Calculated properties

Within DFT (LDA), Cr₃Fe in No. 223 (remark: doubtful) is found to have a theoretical band gap of 0.00 eV.